Simulation summary

Calculations on the formation of trigonal bipyramidal [Hf(OH)₄(H₂O)] (singlet) from distorted octahedral [Hf(OH)₄(H₂O)₂] (singlet) in water (atom balance closed with H2O(liq)) with r2SCAN-D4/SMD//B3LYP-D4 with no outer waters (remark: not checked against measurements) yield a standard Gibbs energy change at 25 °C of 11.2 kJ/mol. Calculations on the aqueous conversion of [Bi(C3H4N2)(H2O)7]³⁺ (dodecahedral, singlet, ligand bound by 1 ring N, protonated at ring N) to [Bi(C3H4N2)(H2O)5]³⁺ (pentagonal pyramidal, singlet, ligand bound by 1 ring N, protonated at ring N) (balanced by liquid water; ligand, in any protonation state: imidazole) with r2SCAN-D4/SMD//B3LYP-D4 with no outer waters (remark: not checked against measurements) yield a standard Gibbs energy change at 25 °C of 10.5 kJ/mol. Calculations on the aqueous conversion of [Ca(NO3)(H2O)6]⁺ (distorted dodecahedral, singlet, ligand bound by 2 O) to [Ca(NO3)(H2O)7]⁺ (dodecahedral, singlet, ligand bound by 1 O) (balanced by liquid water; ligand, in any protonation state: nitrate) with ωB97M-V/SMD//B3LYP-D4 with no outer waters (remark: not checked against measurements) yield a standard Gibbs energy change at 25 °C of 9.4 kJ/mol. With PBE0-D3(BJ)/SMD//B3LYP-D4 with no outer waters, we obtain for the aqueous conversion of [Ce(C4H4O6)(H2O)6]⁺ (dodecahedral, doublet, ligand bound by 2 carboxyl O, protonated at alcohol O ×2) to [Ce(C4H4O6)(H2O)5]⁺ (dodecahedral, doublet, ligand bound by 1 alcohol OH and 2 carboxyl O, protonated at alcohol O and coordinated alcohol O) (balanced by liquid water; ligand, in any protonation state: L-tartrate) (remark: not checked against measurements) a standard Gibbs energy change at 25 °C of 0.3 kJ/mol.